| Compound | Space group | Functional | Volume [Å³ per atom] |
|---|---|---|---|
| SrZn4Ge3 | P4/mmm, no. 123 | MS-PBEl | 19 |
| TaNb2W5 | Fmmm | PET-MAD-S 1.6 (machine-learned potential) | 17 |